Computed values

formula & case & functional & remark & ΔE$_{rxn}$ for the ligand-uptake step [eV] \\
\hline
(001) SnF$_4$ surface & reaction Sn* + NH3(g) → Sn(NH3)* at a top Sn atom (originally bonded to 6 F), 1.65 nm^2 surface supercell & r2SCAN+rVV10 & not checked against measurements & -1.49 \\
fluorine-terminated m-ZrO$_2$($\bar{1}$11) with a F surface density of 18.0 nm⁻² & reaction Zr* + F* + H(Me2amd)(g) → Zr(Me2amd)* + HF(g) (Me2amd = N,N'-dimethylacetamidinate) at a top Zr atom (originally bonded to already come out onto the surface, 6.4 Å from its site, and has 6 F), 1.33 nm² cell of a rebuilt version of the surface & rev-vdW-DF2//r2SCAN+rVV10 & not checked against measurements; includes a rearrangement of the surface; the surface has many rebuilt forms, and lower ones may exist; the surface is metastable, as it has a lower form & -0.04 \\
AlF$_3$ in amorphous form & reaction Al(NMe2)2* + F* + HNMe2(g) → Al(NMe2)3* + HF(g) at a top Al atom (originally bonded to 5 F), 1.39 nm^2 surface supercell & r2SCAN+rVV10 & not checked against measurements; one site of one small amorphous model & 1.59 \\
Mo(110) with an adatom & reaction Mo* + CO(g) → Mo(CO)* at the added Mo atom (originally bonded to 4 Mo), 1.75 nm² cell & r2SCAN+rVV10 & not checked against measurements & -2.42 \\
La$_2$O$_3$(0001) (hexagonal, bare surface) & reaction La(HCOO)2* + HCOOH(g) → La(HCOO)3* + H* (on O) at a top La atom (originally bonded to 6 O), 1.20 nm^2 surface supercell & r2SCAN+rVV10 & not checked against measurements & -2.18 \\
MnCl2(10-14) & reaction Mn* + Cl* + Hhfac(g) → Mn(hfac)* + HCl(g) at a top Mn atom (originally bonded to 5 Cl), 1.58 nm² cell & ωB97M-V//r2SCAN+rVV10 & not checked against measurements & 0.25 \\
AlOF in amorphous form & reaction Al* + CO(g) → Al(CO)* at a top Al atom (originally bonded to 4 F and 2 O), 1.39 nm² cell of a rebuilt version of the surface & ωB97M-V//r2SCAN+rVV10 & not checked against measurements; a state may be metastable; one site of one small amorphous model & 0.03 \\
(0001) LaF$_3$ surface & reaction LaCl* + F* + SiCl4(g) → LaCl2* + SiFCl3(g) at a top La atom (originally bonded to 9 F), 1.33 nm^2 surface supercell & HSE06-D3(BJ)//r2SCAN+rVV10 & not checked against measurements & -0.72 \\
bare monoclinic HfO2(-111) & reaction Hf* + Hhfac(g) → Hf(hfac)* + H* (on O) at a top Hf atom (originally bonded to 6 O), 1.31 nm² cell & rev-vdW-DF2//r2SCAN+rVV10 & not checked against measurements & -2.62 \\
HfOF$_2$ in amorphous form & reaction Hf(hfac)* + F* + Hhfac(g) → Hf(hfac)2* + HF(g) at a top Hf atom (originally bonded to 6 F), 1.39 nm^2 surface supercell & HSE06-D3(BJ)//r2SCAN+rVV10 & not checked against measurements; a state may be metastable; crowded by its periodic images; one site of one small amorphous model & -0.16 \\
β-ZrF4(100) & reaction Zr(dmae)* + F* + Hdmae(g) → Zr(dmae)2* + HF(g) (dmae = 2-dimethylaminoethoxide) at a top Zr atom (originally bonded to 6 F), 1.54 nm² cell & HSE06-D3(BJ)//r2SCAN+rVV10 & not checked against measurements; a state may be metastable & 0.16 \\
InF3(01-12) & reaction In(hfac)2* + F* + Hhfac(g) → In(hfac)3* + HF(g) at a top In atom (originally bonded to 6 F), 1.17 nm² cell & r2SCAN+rVV10 & not checked against measurements; a state may be metastable; crowded by its periodic images & 0.16 \\
fluorinated α-Al2O3(0001), with 15.3 F per nm² & reaction Al(C2H5)* + F* + Zn(C2H5)2(g) → Al(C2H5)2* + ZnF(C2H5)(g) at a top Al atom (originally bonded to 3 O and 3 F), 1.37 nm² cell & RPBE//r2SCAN+rVV10 & not checked against measurements & 2.64 \\
HfF$_4$ in amorphous form & reaction Hf* + F* + SiCl4(g) → HfCl* + SiFCl3(g) at a top Hf atom (originally bonded to 6 F), 1.39 nm^2 surface supercell & r2SCAN+rVV10 & not checked against measurements; one site of one small amorphous model & -0.36 \\
NiCl$_2$(10$\bar{1}$4) surface with one added formula unit of NiCl$_2$ & reaction Ni* + PMe3(g) → Ni(PMe3)* at the added Ni atom (originally bonded to 4 Cl), 1.44 nm^2 surface supercell & HSE06-D3(BJ)//r2SCAN+rVV10 & not checked against measurements; another spin state is close in energy & -2.19 \\
bare bixbyite In2O3(111) & reaction In(HCOO)2* + HCOOH(g) → In(HCOO)3* + H* (on O) at a top In atom (originally bonded to 5 O), 1.78 nm² cell & r2SCAN+rVV10 & not checked against measurements; a state may be metastable; the last uptake includes an O atom's return to its site & -1.09 \\